formula & space group & case & theory & remark & result \\
\hline
GeSiO4 & I-4 & -3% biaxial strain in the (001) plane & PBEsol & - & strain energy Es 3.619 meV per atom; mean in-plane stress (negative in compression) -1.071 GPa \\
ordered W₀.₄Mo₀.₆ & C2/m, monoclinic & +2% axial strain in the [001] direction & PET-OMAD-S (machine-learned potential) & - & strain energy Es 4.678 meV per atom; uniaxial stress (tension positive) 4.653 GPa \\
ordered Ge₀.₁₂₅Si₀.₈₇₅ & R3, rhombohedral & -1.5% biaxial (0001) strain at constant perpendicular cell length & Tersoff (force field) & - & strain energy Es 5.751 meV per atom; mean in-plane stress (negative in compression) -3.398 GPa \\
HfSSe & P3m1, trigonal & [1-100]–[0001] shear strain: +2.25% & PBE+D3(BJ) & - & strain energy Es 0.515 meV per atom; τ_shear 0.331 GPa \\
TaBiSr₂O₆ & Amm2, orthorhombic & [001]–[100] shear strain: +4.5% & LDA & - & strain energy Es 1.002 meV per atom; τ_shear 0.425 GPa \\
BiSbSeTe₂ & - & 2D sheet, in-plane εxx = εyy = +1% & PET-OMat-S (machine-learned potential) & - & strain energy Es 1.328 meV per atom; mean in-plane stress (σxx + σyy)/2 (negative in compression) 0.650 N/m \\
CoFe₆ & C2/m, monoclinic & -1.5% uniaxial deformation along [001], cell otherwise fixed & MEAM (force field) & - & strain energy Es 2.957 meV per atom; uniaxial stress (tension positive) -5.543 GPa \\
Na₂Si₂O₅ & P4/mmm, tetragonal & +1% equibiaxial strain in (100) & MACE-MPA-0+D3(BJ) (machine-learned potential) & - & strain energy Es 0.454 meV per atom; mean in-plane stress (negative in compression) 0.591 GPa \\
ordered Sn₀.₇₅Ge₀.₂₅Te & R3m, rhombohedral & -1.2% equibiaxial strain in (10-10) & PBEsol & - & strain energy Es 1.774 meV per atom; mean in-plane stress (negative in compression) -0.766 GPa \\
CaFCl & P4/nmm, tetragonal & -0.75% equibiaxial strain in (001) & r²SCAN+D3(BJ) & - & strain energy Es 0.658 meV per atom; mean in-plane stress (negative in compression) -0.679 GPa \\
TaAgCs₂S₄ & Fddd, orthorhombic & +3% axial strain in the [001] direction & PBEsol & - & strain energy Es 1.343 meV per atom; uniaxial stress (tension positive) 0.511 GPa \\
Al₂Ga₂N₃As & Pm, monoclinic & -1% axial strain in the [100] direction & PET-OMAD-S (machine-learned potential) & - & strain energy Es 0.815 meV per atom; uniaxial stress (tension positive) -2.042 GPa \\
ordered W₀.₈₇₅Mo₀.₁₂₅ & P-4m2, tetragonal & +1% axial strain in the [110] direction & PBEsol & - & strain energy Es 1.569 meV per atom; uniaxial stress (tension positive) 3.091 GPa \\
pyrochlore Ti₂La₂O₇ & Fd-3m, cubic & +1% equibiaxial strain in (001) & r2SCAN & - & strain energy Es 2.537 meV per atom; mean in-plane stress (negative in compression) 3.119 GPa \\
Sc₂GeHfO₇ & Cm, monoclinic & +2% equibiaxial strain in (001) & r2SCAN & - & strain energy Es 7.198 meV per atom; mean in-plane stress (negative in compression) 4.444 GPa \\
ordered In₀.₅Ga₀.₂₅Al₀.₂₅N & Cm, monoclinic & +1% equibiaxial strain in (001) & PBE & - & strain energy Es 2.030 meV per atom; mean in-plane stress (negative in compression) 2.499 GPa \\
CuPt-ordered In₀.₅Al₀.₅P & - & -3% equibiaxial strain in (0001) & PBE & - & strain energy Es 21.04 meV per atom; mean in-plane stress (negative in compression) -4.951 GPa \\
Ni₂CoSi₆ & I4/mmm, tetragonal & +1% equibiaxial strain in (110) & GFN1-xTB (tight binding) & doubtful: it relaxed to a cell whose proportions differ from the given one's by over 8% & strain energy Es 0.873 meV per atom; mean in-plane stress (negative in compression) 1.023 GPa \\
InN & - & -3% biaxial (10-10) strain at constant perpendicular cell length & PBE & - & strain energy Es 27.34 meV per atom; mean in-plane stress (negative in compression) -9.445 GPa \\
ordered Hg₀.₅Zn₀.₅S & P3m1, trigonal & +3% axial strain in the [11-20] direction & SevenNet-l3i5 (machine-learned potential) & - & strain energy Es 2.996 meV per atom; uniaxial stress (tension positive) 1.359 GPa \\
ZnCd₂CaO₄ & Pm, monoclinic & [010]–[001] shear strain: +2.4% & LDA & - & strain energy Es 0.446 meV per atom; τ_shear 0.385 GPa \\
Al₃NPAs & P3m1, trigonal & +1.5% uniaxial deformation along [0001], cell otherwise fixed & vdW-DF-cx & - & strain energy Es 2.346 meV per atom; uniaxial stress (tension positive) 2.857 GPa \\
AlBaSi & P-6m2, hexagonal & -0.5% equibiaxial strain in (0001) & PET-OMAD-S (machine-learned potential) & - & strain energy Es 0.522 meV per atom; mean in-plane stress (negative in compression) -0.631 GPa \\
LiPtSi & F-43m, cubic & +3% equibiaxial strain in (001) & MACE-MPA-0 (machine-learned potential) & - & strain energy Es 7.206 meV per atom; mean in-plane stress (negative in compression) 2.560 GPa \\
VTi₃O₈ & C2/m, monoclinic & +1.5% axial strain in the [010] direction & SevenNet-0 (machine-learned potential) & - & strain energy Es 1.485 meV per atom; uniaxial stress (tension positive) 2.941 GPa \\
Cu₄NH & P-43m, cubic & +1.2% equibiaxial strain in (001) & PET-OMat-S (machine-learned potential) & - & strain energy Es 0.213 meV per atom; mean in-plane stress (negative in compression) 0.318 GPa \\
ordered Zr₀.₅Ti₀.₅Se₂ & P2/m, monoclinic & +1.5% equibiaxial strain in (100) & LDA & - & strain energy Es 4.155 meV per atom; mean in-plane stress (negative in compression) 2.016 GPa \\
Cd3HgTe4 & P3m1 & -0.5% biaxial strain in the (0001) plane & PET-OMAD-S+D3(BJ) (machine-learned potential) & - & strain energy Es 0.365 meV per atom; mean in-plane stress (negative in compression) -0.357 GPa \\
Li₂ClF & P4/mmm, tetragonal & +3% uniaxial deformation along [100], cell otherwise fixed & PBE & - & strain energy Es 2.309 meV per atom; uniaxial stress (tension positive) 2.228 GPa \\
ordered Si₀.₅Ge₀.₂₅Sn₀.₂₅ & P-4m2, tetragonal & +1% biaxial (110) strain at constant perpendicular cell length & GFN1-xTB (tight binding) & - & strain energy Es 2.438 meV per atom; mean in-plane stress (negative in compression) 1.537 GPa \\
Zr2TiPdSi4 & Pm & +4.5% uniaxial strain along [001], other dimensions held & MACE-MPA-0 (machine-learned potential) & - & strain energy Es 15.00 meV per atom; uniaxial stress (tension positive) 6.308 GPa \\
ordered Hf₁.₅Zr₀.₅N & Amm2, orthorhombic & -1.5% equibiaxial strain in (100) & SevenNet-l3i5 (machine-learned potential) & - & strain energy Es 6.376 meV per atom; mean in-plane stress (negative in compression) -4.358 GPa \\